Calculated properties

a Nb2RuSi2(100) slab [P4/mbm, no. 127] (d_slab = 12.1 Å) was studied in mBEEF (remark: doubtful: it includes the strain energy of another functional's geometry), where its surface energy per unit area equals 2.7 J m-2.
a SrBe2N2(100) slab [I4/mcm, no. 140] (d_slab = 11.2 Å) was studied in hybrid DFT (HSE06), where its E_vac − E_VBM equals 5.3 eV.
Within DFT (r2SCAN), Nb2FePtSn2 [Fdd2, no. 43] is found to have a lattice parameter a of 8.651 angstrom, a lattice parameter b of 8.652 angstrom and a unit cell dimension c of 12.12 angstrom.
a Cs2MnBr6(111) slab [Fm-3m, no. 225] (d_slab = 12.2 Å) was studied in HISS, where its E_vac − E_VBM equals 7.2 eV.